harmonic transition-state theory on optB88-vdW//rev-vdW-DF2 gives the reaction MoHCp(CO)3* → MoH(cyclo[CCHCHCHCH])(CO)3* + H* on Mo(110) precovered with 11.4 H per nm² (slab area 1.75 × 10⁻¹⁴ cm² per cell) (remark: the same calculation in rev-vdW-DF2 missed its lab check on clean surfaces' barriers; it may split as it lands; the barrier may be far too high, as the path may not begin at the reactant's lowest pose; may be too fast, as any rise to the separated fragments isn't counted) a log₁₀ of the forward rate constant k_f (s⁻¹) at 200 °C of -6.0, a log₁₀ of the forward rate constant k_f (s⁻¹) at 300 °C of -2.7 and a log₁₀ of the forward rate constant k_f (s⁻¹) at 400 °C of -0.4.

harmonic transition-state theory on r2SCAN+rVV10//rev-vdW-DF2 predicts that the surface reaction RuCl2(CO)3(ads) + Si(ads) → RuCl(CO)3(ads) + SiCl(ads) on Ru(0001) bearing 12.6 preadsorbed Si per nm² (slab area 1.59 × 10⁻¹⁴ cm² per cell) (remark: the same calculation in rev-vdW-DF2 missed its lab check on clean surfaces' barriers; the surface itself rearranges; an adsorbed state may be short-lived; it may split as it lands; the layer has a lower arrangement that the search missed; the barrier may be far too high, as the path may not begin at the reactant's lowest pose; the search may have missed a lower arrangement of the layer; may be too fast, as any rise to the separated fragments isn't counted) has a log₁₀(k_1/s⁻¹), forward step, per site with θ = 1 for each adsorbed reactant, T = 200 °C of -0.5, a log₁₀(k_1/s⁻¹), forward step, per site with θ = 1 for each adsorbed reactant, T = 300 °C of 1.7 and a log₁₀(k_1/s⁻¹), forward step, per site with θ = 1 for each adsorbed reactant, T = 400 °C of 3.3.

harmonic transition-state theory on r2SCAN+rVV10//rev-vdW-DF2 predicts that NH3(ads) → NH2(ads) + H(ads) on Ir(211) at a F precoverage of 14.6 nm⁻² (slab area 1.09 × 10⁻¹⁴ cm² per cell) (remark: the same calculation in rev-vdW-DF2 missed its lab check on clean surfaces' barriers; the layer has a lower arrangement that the search missed; the barrier may be too high, as the path starts above the reactants' lowest state; the surface itself rearranges; the layer rearranges into a higher form than its reference, and a lower one may exist) has a log₁₀ of the forward rate constant k_f (s⁻¹) at 200 °C of -14.3, a log₁₀ of the forward rate constant k_f (s⁻¹) at 300 °C of -9.6, a log₁₀ of the forward rate constant k_f (s⁻¹) at 400 °C of -6.2 and a log10 of the unblocked reaction probability per gas-surface encounter at 300 °C (no blocking by the layer) of -4.0.

harmonic transition-state theory on r2SCAN+rVV10//rev-vdW-DF2 predicts that SiF2N(CH3)2* dissociation to SiFN(CH3)2* and F* on C54-phase TiSi2(131) with mixed Si/Ti termination (indexed with a < b < c) (remark: the same calculation in rev-vdW-DF2 missed its lab check on barriers) has a log₁₀ of the forward rate constant k_f (s⁻¹) at 200 °C of 11.7, a log₁₀ of the forward rate constant k_f (s⁻¹) at 300 °C of 11.9, a log₁₀ of the forward rate constant k_f (s⁻¹) at 400 °C of 12.0 and a log10 of the reverse reaction rate per site in s⁻¹ at unit coverages and 300 °C of 8.0.

harmonic transition-state theory on rev-vdW-DF2 predicts that N2H4* → NH2NH* + H* on Rh(211) at a MeCp precoverage of 1.7 nm⁻² (slab area 1.78 × 10⁻¹⁴ cm² per cell) (remark: this method missed its lab check on clean surfaces' barriers; the layer has a lower arrangement that the search missed) has a log₁₀ of the forward rate constant k_f (s⁻¹) at 200 °C of 8.2, a log₁₀ of the forward rate constant k_f (s⁻¹) at 300 °C of 9.1, a log₁₀ of the forward rate constant k_f (s⁻¹) at 400 °C of 9.7 and a log10 of the reverse reaction rate per site in s⁻¹ at unit coverages and 300 °C of 3.6.

harmonic transition-state theory on RPBE//rev-vdW-DF2 gives the reaction Al(C2H5)3Cl* + RuCl(CO)3* → Al(C2H5)2Cl* + Ru(C2H5)Cl(CO)3* on Al/Ru-terminated RuAl(110) (remark: a bond is so stretched that an adsorbate may be little more than its pieces; a lower path, on which other bonds change too, may exist; the barrier may be far too high, as the path may not begin at the reactant's lowest pose; only an estimate, as no saddle converged) a log₁₀(k_1/s⁻¹), forward step, per site with θ = 1 for each adsorbed reactant, T = 200 °C of -11.8, a log₁₀(k_1/s⁻¹), forward step, per site with θ = 1 for each adsorbed reactant, T = 300 °C of -7.6 and a log₁₀(k_1/s⁻¹), forward step, per site with θ = 1 for each adsorbed reactant, T = 400 °C of -4.7.

harmonic transition-state theory on rev-vdW-DF2 predicts that the cleavage of AlHI2* into AlHI* and I* on Al/Cu-terminated η2-CuAl(001) (setting with b shortest and a longest) (remark: this method missed its lab check on barriers) has a log₁₀ of the forward rate constant k_f (s⁻¹) at 200 °C of 11.5, a log₁₀ of the forward rate constant k_f (s⁻¹) at 300 °C of 11.7, a log₁₀ of the forward rate constant k_f (s⁻¹) at 400 °C of 11.9, a log10 of the reverse reaction rate per site in s⁻¹ at unit coverages and 300 °C of 10.1 and a log₁₀ of the surface reaction probability per collision from the gas phase at 300 °C of 0.0.

harmonic transition-state theory on optB88-vdW//rev-vdW-DF2 predicts that the reaction Al(N(CH3)2)* + H* → Al* + HN(CH3)2* on Al-terminated NiAl(100) (remark: the same calculation in rev-vdW-DF2 missed its lab check on barriers; the saddle is only one stage's, and another may be higher; DFT didn't follow the whole path) has a log₁₀(k_1/s⁻¹), forward step, per site with θ = 1 for each adsorbed reactant, T = 200 °C of -1.5, a log₁₀(k_1/s⁻¹), forward step, per site with θ = 1 for each adsorbed reactant, T = 300 °C of 1.3, a log₁₀(k_1/s⁻¹), forward step, per site with θ = 1 for each adsorbed reactant, T = 400 °C of 3.2 and a log10 of the reverse reaction rate per site in s⁻¹ at unit coverages and 300 °C of 4.5.